First-principles data

CaPdCuZn in R3m, rhombohedral by r2SCAN => computed band gap 0.00 eV
SrTiSi2O7 in Cmcm, orthorhombic by HISS => computed smallest direct gap 6.943 eV
Ba4N2HBr in R-3m, rhombohedral, (0001) biaxial strain, ε = +1.5% by PBEsol => energy relative to the unstrained cell 2.730 meV/atom, mean in-plane stress, positive in tension 1.124 GPa
TiSn2Se6 in C2/m, -3% biaxial strain in the (001) plane by LDA => lowest optical phonon at the zone centre (negative if imaginary) 38.39 cm⁻¹
IrPt5Ni3 in P31m, trigonal by r2SCAN => density 17.71 g/cm³, mean distance to the nearest neighbour 2.581 Å, lattice constant a 4.716 Å, lattice constant c 6.544 Å, mean distance from the Pt site to its 12 nearest neighbours 2.732 Å
CoPdNi4 in P3m1, trigonal, uniaxially strained by -1.2% along [11-20] by r2SCAN => density of states within about 0.2 eV of the Fermi level 1.123 states/eV per atom, spin polarisation near the Fermi level -72.75 %, largest spin moment on one atom 2.011 μB, energy relative to the unstrained cell 1.413 meV/atom, uniaxial stress, positive in tension -3.334 GPa
KNaCdSnS4 in I-4, tetragonal by r²SCAN+D3(BJ)-ATM => energy of formation -1.07 eV per atom
Mg2ZnSn3O6 in Fmm2, orthorhombic by MACE-MPA-0 (machine-learned potential) => shear modulus (Hill average) 24.29 GPa, Young's modulus (Hill average) 65.91 GPa, highest zone-centre vibration of the computed cell 527.9 cm⁻¹, energy of mixing from MgSnO2 and ZnSnO2 in the I4mm structure 4.666 meV/atom, Poisson's ratio (Hill average) 0.357, longitudinal speed of sound in a polycrystal 4.882 km/s
LiTlHfF6 in P312 by HSE06 => lowest optical phonon at the zone centre (negative if imaginary) 41.20 cm⁻¹
NbMoSSe3 in P3m1, trigonal by LDA => volume 19.3 Å³ per atom
Cs2CdTe2 in Ibam, orthorhombic by PBEsol => volume 44.1 Å³ per atom
phenacite-type Ge3N4, (10-10) biaxial strain, ε = -3% by GW (G0W0@r²SCAN) => computed smallest direct gap 4.282 eV
BeZn3S4 in P-43m by PBEsol => static permittivity 8.6
ZrTaHf2 in Fm-3m, cubic by LDA => volume 19.5 Å³ per atom
ordered ZnS0.75Te0.25 in R3m, rhombohedral, uniaxially strained by -3% along [0001] by r2SCAN => volume 21.3 Å³ per atom
BaFe2O6 in P-31m, trigonal by PBEsol (remark: not the ground state) => volume 13.1 Å³ per atom
Ti2SiN in R-3m, rhombohedral by PBEsol => elastic Debye temperature 488.6 K
YAgS2 in P212121, on the lattice of YAgSe2 by HSE06 (remark: doubtful; without LO-TO splitting) => top optical phonon 323 cm⁻¹
TiCoAl in I4mm, tetragonal by EAM (force field) (remark: doubtful: it relaxed to a cell whose proportions differ from the given one's by over 8%) => volume 15.0 Å³ per atom
ordered Zn0.5Cd0.25Hg0.25S0.75Se0.25 in Pm, monoclinic by r2SCAN => hole mass (harmonic mean over directions) 0.318 m_e, highest zone-centre vibration of the computed cell 312.6 cm⁻¹, energy of mixing from Cd3HgS3Se and Zn3HgS3Se in the Pm structure -5.770 meV/atom
Mg2La2Sb2N in I4/mmm, tetragonal by HSE06 => density of states within about 0.2 eV of the Fermi level 0.270 states/eV per atom, shear modulus (Hill average) 41.93 GPa, Young's modulus (Hill average) 103.3 GPa, elastic constant C11 113.2 GPa, elastic constant C12 58.73 GPa, elastic constant C13 24.19 GPa
LiBGeO4 in I-4, on the lattice of LiBSiO4 by PBEsol+D3(BJ) => computed band gap 4.82 eV
trigonal Se in P3121 by HSE06+D3(BJ) => computed band gap 1.53 eV [experimental value: band gap 1.79 eV (hexagonal (grey, metallic), 300 K)]
PtAgCuAl3 in Pmm2, orthorhombic by WC => density of states within about 0.2 eV of the Fermi level 0.388 states/eV per atom
ordered Al0.25In0.75P0.25As0.25Sb0.5 in Cm, monoclinic by PBEsol => volume 29.0 Å³ per atom
Zn3S2Se in Imm2, orthorhombic by r2SCAN => density 4.564 g/cm³, mean distance to the nearest neighbour 2.351 Å, lattice constant a 3.875 Å, lattice constant b 11.63 Å, lattice constant c 5.478 Å, mean distance from the Zn site to its 4 nearest neighbours 2.374 Å
RuPtO4 in Cmmm, orthorhombic, (001) biaxial strain, ε = +2.4% by r2SCAN => lowest optical phonon at the zone centre (negative if imaginary) 135.2 cm⁻¹
ordered LaCuGe0.5Si0.5 in P4mm, tetragonal, using the La2Ru2GeSi cell parameters by PBEsol => resistivity times mean free path, ρλ (along c) 73.53 10⁻¹⁶ Ω m²
HfPdCuIn in F-43m, +4.5% biaxial strain in the (110) plane, other dimensions held by HSE03 => computed band gap 0.00 eV
PbSnTeSe in P2_1/m, monoclinic by HSE06 => computed smallest direct gap 0.604 eV
FePSe in Pmn21 by r2SCAN => density of states within about 0.2 eV of the Fermi level 0.138 states/eV per atom, spin polarisation near the Fermi level -14.61 %, largest spin moment on one atom 0.891 μB
Ga3N2As in P3m1, trigonal, (10-10) biaxial strain, ε = -1% by HSEsol => computed band gap 0.00 eV